Calculated properties

r2SCAN meta-GGA predicts that monoclinic Pd₃Pt₂Sb₂ (C2/m, #12) has a width of hyperbolic range of 0.00 eV and a mean interband ε2 from 800 to 2500 nm of 37.
r2SCAN meta-GGA predicts that orthorhombic La₂PtZn (Amm2, #38) has a width of hyperbolic range of 0.00 eV and a mean interband ε2 from 800 to 2500 nm of 47.
r2SCAN meta-GGA gives orthorhombic CaAu₂Ga₅ (Immm, #71) a width of hyperbolic range of 0.00 eV and a mean interband ε2 from 800 to 2500 nm of 47.
r2SCAN meta-GGA predicts that Y2MgPt4Al3 (P-4m2) has a width of hyperbolic range of 0.00 eV and a mean interband ε2 from 800 to 2500 nm of 40.
r2SCAN meta-GGA predicts that CaMgAg6 (Pmm2) has a width of hyperbolic range of 0.00 eV and a mean interband ε2 from 800 to 2500 nm of 49.
r2SCAN meta-GGA predicts that tetragonal TmPd₂Si₂ (I4/mmm, #139) has a width of hyperbolic range of 0.00 eV and a mean interband ε2 from 800 to 2500 nm of 27.
r2SCAN meta-GGA predicts that hexagonal Mg₆PdSn₂ (P6̄2m, #189) has a width of hyperbolic range of 0.00 eV and a mean interband ε2 from 800 to 2500 nm of 29.
r2SCAN meta-GGA predicts that orthorhombic Sc₃NiCu₂ (Cmmm, #65) has a width of hyperbolic range of 0.00 eV and a mean interband ε2 from 800 to 2500 nm of 22.
r2SCAN meta-GGA gives hexagonal Y₃Ir₂AuZn₃ (P6̄2m, #189) a width of hyperbolic range of 0.00 eV and a mean interband ε2 from 800 to 2500 nm of 48.
r2SCAN meta-GGA gives monoclinic Ba₃Rh₂In₄ (C2/m, #12) a width of hyperbolic range of 0.00 eV and a mean interband ε2 from 800 to 2500 nm of 34.
r2SCAN meta-GGA gives monoclinic Ba₂Zn₂Al (C2/m, #12) a width of hyperbolic range of 0.00 eV and a mean interband ε2 from 800 to 2500 nm of 28.
r2SCAN+rVV10 predicts that trigonal Cs₃Ag₂CaBr₉ (P3̄m1, #164) has a width of hyperbolic range of 0.00 eV and a mean interband ε2 from 800 to 2500 nm of 7.2.
r2SCAN meta-GGA gives Sr2Rh4Sb3 (Cmce) a width of hyperbolic range of 0.00 eV and a mean interband ε2 from 800 to 2500 nm of 36.
r2SCAN meta-GGA gives hexagonal CaPd₂Al₃ (P6/mmm, #191) a width of hyperbolic range of 0.00 eV and a mean interband ε2 from 800 to 2500 nm of 32.
r2SCAN+U gives CaCuMg6O8 (P4/mmm) a width of hyperbolic range of 0.28 eV and a mean interband ε2 from 800 to 2500 nm of 0.90.
r2SCAN+rVV10 gives SrMnGaP (P4/nmm) a width of hyperbolic range of 0.51 eV and a mean interband ε2 from 800 to 2500 nm of 13.